interstitial fluorine at the Σ3 (111)[1-10] symmetric tilt grain boundary in NiAl with the CsCl structure, 1.76 solute atoms per nm² / DFT-PBEsol (remark: not checked against measurements) / segregation energy from the same sort of site in bulk NiAl (negative if bound) (most stable site): -1.50 eV